With DFT (PBEsol), we obtain for Ga2ZnSe2Te2 (C2, #5) a mass per unit volume of 5.494 g cm⁻³, an average distance from each atom to its closest neighbor of 2.497 Å, a length of lattice vector a of 8.025 Å, a cell parameter along the b axis of 11.22 Å, a c-axis lattice parameter of 5.751 Å and a conventional unit cell angle β of 133.8 degrees.
In experiments on Ru2Si (Pnma), the density is 9.749 g/cm³ (X-ray). With DFT (PBEsol), we obtain for Ru2Si (Pnma, #62) a mass per unit volume of 9.906 g cm⁻³, an average distance from each atom to its closest neighbor of 2.437 Å, a length of lattice vector a of 5.234 Å, a cell parameter along the b axis of 3.992 Å, a c-axis lattice parameter of 7.389 Å and a ⟨d⟩ from the Ru site to its 13 NNs of 2.689 Å.
With DFT (r2SCAN), we obtain for LiK3O2 (Pn-3m, #224) a mass per unit volume of 2.251 g cm⁻³, an average distance from each atom to its closest neighbor of 2.655 Å, a length of lattice vector a of 6.131 Å and a ⟨d⟩ from the K site to its 4 NNs of 2.655 Å.
With DFT (PBEsol), we obtain for MoMg2N2I (P-6m2, #187) a mass per unit volume of 5.418 g cm⁻³, an average distance from each atom to its closest neighbor of 2.317 Å, a length of lattice vector a of 3.064 Å, a c-axis lattice parameter of 11.29 Å and a ⟨d⟩ from the I site to its 2 NNs of 3.064 Å.
Experimentally, Fe3Al (Fm-3m) has a density of 6720 kg/m³ (DO3, nominal Fe3Al, alloy listed with about 2.5 wt% Cr and 1 wt% Nb) and a = 5.78 Å (face-centred cubic). Calculations on triiron aluminide (Fm-3m, #225) with DFT (PBE) yield a mass per unit volume of 6.826 g cm⁻³, an average distance from each atom to its closest neighbor of 2.486 Å, a length of lattice vector a of 5.742 Å and a ⟨d⟩ from the Fe site to its 8 NNs of 2.486 Å.
Calculations on HfSiC2 (R3m) with DFT (PBE) yield a mass per unit volume of 7.201 g cm⁻³, an average distance from each atom to its closest neighbor of 1.976 Å, a length of lattice vector a of 3.311 Å, a c-axis lattice parameter of 16.80 Å and a ⟨d⟩ from the Hf site to its 4 NNs of 2.139 Å.
With rev-vdW-DF2, we obtain for WMoSe4 (P-3m1) a mass per unit volume of 8.004 g cm⁻³, an average distance from each atom to its closest neighbor of 2.540 Å, a length of lattice vector a of 3.302 Å, a c-axis lattice parameter of 26.18 Å and a ⟨d⟩ from the Se site to its 3 NNs of 2.540 Å.
With DFT (PBEsol), we obtain for ZrCe2Se6 (P-3m1, #164) a mass per unit volume of 6.280 g cm⁻³, an average distance from each atom to its closest neighbor of 2.813 Å, a length of lattice vector a of 4.871 Å, a c-axis lattice parameter of 10.88 Å and an average Se-site bond length (first coordination sphere) of 3.116 Å.
Calculations on Al2BiLa3O9 (P4/mmm, #123) with DFT (PBEsol) yield a mass per unit volume of 7.101 g cm⁻³, an average distance from each atom to its closest neighbor of 2.078 Å, a length of lattice vector a of 4.045 Å, a c-axis lattice parameter of 11.77 Å and a ⟨d⟩ from the Bi site to its 6 NNs of 2.111 Å.
With DFT (PBEsol), we obtain for Ca2AuAs (Fm-3m) (+3% biaxial strain in the (110) plane) a mass per unit volume of 6.159 g cm⁻³, an average distance from each atom to its closest neighbor of 3.082 Å, a shortest Au nearest-neighbour distance of 3.091 Å, a longest Au–neighbour distance in the first coordination sphere of 3.183 Å and an εzz (z normal to the (110) plane) of -2.093 %.
Calculations on Al3InO6 (R-3, #148) (R3 ordering, 12% unlike pairs) with DFT (PBEsol) yield a mass per unit volume of 5.073 g cm⁻³, an average distance from each atom to its closest neighbor of 1.891 Å, a length of lattice vector a of 4.943 Å and a c-axis lattice parameter of 27.08 Å.
With DFT (r2SCAN), we obtain for TaPO (P21/c, #14) a mass per unit volume of 8.753 g cm⁻³, an average distance from each atom to its closest neighbor of 2.155 Å, a length of lattice vector a of 5.840 Å, a cell parameter along the b axis of 5.643 Å, a c-axis lattice parameter of 5.304 Å and a conventional unit cell angle β of 98.31 degrees.
Calculations on Ni2RuCoSi4 (Pm, #6) with DFT (PBE) yield a mass per unit volume of 6.470 g cm⁻³, an average distance from each atom to its closest neighbor of 2.320 Å, a length of lattice vector a of 5.422 Å, a cell parameter along the b axis of 3.032 Å, a c-axis lattice parameter of 6.084 Å and a conventional unit cell angle β of 90.06 degrees.
With DFT (PBE), we obtain for AgNi (P4/mmm, #123) a mass per unit volume of 9.701 g cm⁻³, an average distance from each atom to its closest neighbor of 2.711 Å, a length of lattice vector a of 2.744 Å, a c-axis lattice parameter of 3.787 Å and a ⟨d⟩ from the Ag site to its 12 NNs of 2.722 Å.
Calculations on Zr2Sr2TeSe5 (Amm2, #38) with DFT (PBE) yield a mass per unit volume of 4.841 g cm⁻³, an average distance from each atom to its closest neighbor of 2.811 Å, a length of lattice vector a of 6.428 Å, a cell parameter along the b axis of 7.073 Å, a c-axis lattice parameter of 13.28 Å and a ⟨d⟩ from the Te site to its 2 NNs of 2.953 Å.
With DFT (PBE), we obtain for NbScCa4Se8 (C2/m, #12) a mass per unit volume of 4.029 g cm⁻³, an average distance from each atom to its closest neighbor of 2.690 Å, a length of lattice vector a of 15.82 Å, a cell parameter along the b axis of 5.069 Å, a c-axis lattice parameter of 10.06 Å and a conventional unit cell angle β of 108.1 degrees.
As measured, unstrained PbSe (clausthalite, cubic, Fm-3m) has a density of 8.1 g/cm³ (single crystal). Calculations on rock-salt PbSe (Fm-3m) (+0.8% biaxial strain in the (110) plane) with DFT (PBEsol) yield a mass per unit volume of 8.295 g cm⁻³, an average distance from each atom to its closest neighbor of 3.053 Å, a shortest Se nearest-neighbour distance of 3.053 Å, a longest Se–neighbour distance in the first coordination sphere of 3.074 Å and an εzz (z normal to the (110) plane) of -0.588 %.
As measured, unstrained GaSb (cubic, F-43m) has a density of 5.61 g/cm³. Calculations on gallium(III) antimonide-I (biaxial ε∥ = +2%, (001) plane) with DFT (PBEsol) yield a mass per unit volume of 5.455 g cm⁻³, an average distance from each atom to its closest neighbor of 2.666 Å, a shortest Ga nearest-neighbour distance of 2.666 Å, a longest Ga–neighbour distance in the first coordination sphere of 2.666 Å and an εzz (z normal to the (001) plane) of -1.858 %.
Experimentally, NaFeO2 (phase not stated) has a density of 4.05 g/cm³. Calculations on sodium ferrite (C2/m, #12) with DFT (PBEsol) yield a mass per unit volume of 4.427 g cm⁻³, an average distance from each atom to its closest neighbor of 2.090 Å, a length of lattice vector a of 5.329 Å, a cell parameter along the b axis of 2.951 Å, a c-axis lattice parameter of 5.587 Å and a conventional unit cell angle β of 108.9 degrees.
In experiments on GaAs (F-43m), the density is 5.3 g/cm³ (zincblende, 300 K) and a = 5.653 Å (300 K, bulk). Calculations on ZB gallium monoarsenide with DFT (PBE) yield a mass per unit volume of 5.005 g cm⁻³, an average distance from each atom to its closest neighbor of 2.498 Å, a length of lattice vector a of 5.769 Å and a shortest interatomic distance involving Ga of 2.498 Å.
Calculations on WSnO5 (Pmc21, #26) with DFT (PBEsol) yield a mass per unit volume of 5.675 g cm⁻³, an average distance from each atom to its closest neighbor of 1.850 Å, a length of lattice vector a of 3.428 Å, a cell parameter along the b axis of 11.96 Å, a c-axis lattice parameter of 5.461 Å and a ⟨d⟩ from the Sn site to its 4 NNs of 1.974 Å.
Calculations on Ir3WO8 (Cmmm, #65) with DFT (PBE) yield a mass per unit volume of 10.98 g cm⁻³, an average distance from each atom to its closest neighbor of 1.978 Å, a length of lattice vector a of 6.481 Å, a cell parameter along the b axis of 6.551 Å, a c-axis lattice parameter of 6.329 Å and a ⟨d⟩ from the Ir site to its 6 NNs of 2.031 Å.
With DFT (PBE), we obtain for AuIn (P4/mmm) a mass per unit volume of 12.07 g cm⁻³, an average distance from each atom to its closest neighbor of 3.033 Å, a length of lattice vector a of 3.459 Å, a c-axis lattice parameter of 3.586 Å and a ⟨d⟩ from the Au site to its 12 NNs of 3.175 Å.
Calculations on Al8Co2InCa (Cmmm, #65) with DFT (PBE) yield a mass per unit volume of 3.699 g cm⁻³, an average distance from each atom to its closest neighbor of 2.537 Å, a length of lattice vector a of 7.916 Å, a cell parameter along the b axis of 14.29 Å, a c-axis lattice parameter of 3.879 Å and a ⟨d⟩ from the In site to its 2 NNs of 2.455 Å.
Calculations on In4P3Cl3 (Cm, #8) with DFT (PBE) yield a mass per unit volume of 4.055 g cm⁻³, an average distance from each atom to its closest neighbor of 2.503 Å, a length of lattice vector a of 14.86 Å, a cell parameter along the b axis of 4.089 Å, a c-axis lattice parameter of 10.12 Å and a conventional unit cell angle β of 118.7 degrees.
With r2SCAN+D3(BJ), we obtain for ScB3N4 (C2/m, #12) a mass per unit volume of 2.777 g cm⁻³, an average distance from each atom to its closest neighbor of 1.539 Å, a length of lattice vector a of 28.61 Å, a cell parameter along the b axis of 2.595 Å, a c-axis lattice parameter of 4.298 Å and a conventional unit cell angle β of 90.41 degrees.
With DFT (PBEsol), we obtain for SrTi2HfO6 (P4/mmm) a mass per unit volume of 6.712 g cm⁻³, an average distance from each atom to its closest neighbor of 2.053 Å, a length of lattice vector a of 3.855 Å, a c-axis lattice parameter of 7.623 Å and a ⟨d⟩ from the Sr site to its 12 NNs of 2.835 Å.
With DFT (PBE), we obtain for Al4C2Sn (R3m, #160) a mass per unit volume of 3.782 g cm⁻³, an average distance from each atom to its closest neighbor of 2.164 Å, a length of lattice vector a of 3.267 Å, a c-axis lattice parameter of 35.73 Å and a ⟨d⟩ from the Sn site to its 4 NNs of 3.144 Å.
In experiments on unstrained MgO (magnesia, Fm-3m), the density is 3.58 g/cm³. With DFT (PBE), we obtain for periclase (magnesium monoxide) (biaxial ε∥ = -0.8%, (001) plane) a mass per unit volume of 3.532 g cm⁻³, an average distance from each atom to its closest neighbor of 2.106 Å, a shortest Mg nearest-neighbour distance of 2.106 Å, a longest Mg–neighbour distance in the first coordination sphere of 2.135 Å and an εzz (z normal to the (001) plane) of 0.542 %.
In experiments on NbP (β, I41md), the density is 6.54 g/cm³ (X-ray). With DFT (PBE), we obtain for niobium monophosphide (P-6m2, #187) a mass per unit volume of 6.426 g cm⁻³, an average distance from each atom to its closest neighbor of 2.545 Å, a length of lattice vector a of 3.328 Å, a c-axis lattice parameter of 3.337 Å and a shortest interatomic distance involving Nb of 2.545 Å.
With DFT (PBEsol), we obtain for InGaTlSb3 (Imm2) a mass per unit volume of 6.289 g cm⁻³, an average distance from each atom to its closest neighbor of 2.756 Å, a length of lattice vector a of 4.532 Å, a cell parameter along the b axis of 4.536 Å, a c-axis lattice parameter of 19.37 Å and a ⟨d⟩ from the Tl site to its 4 NNs of 2.850 Å.
Calculations on HfGe2SiO8 (Immm, #71) with DFT (PBE) yield a mass per unit volume of 6.493 g cm⁻³, an average distance from each atom to its closest neighbor of 1.871 Å, a length of lattice vector a of 5.926 Å, a cell parameter along the b axis of 6.325 Å, a c-axis lattice parameter of 6.548 Å and a ⟨d⟩ from the Hf site to its 6 NNs of 2.058 Å.